- ruthenium tantalum niobium oxide (RuTaNbO6) [C2/m, monoclinic]: DFT-LDA (remark: doubtful: it includes the strain energy of another functional's geometry) formation energy from the elements -2.50 eV/atom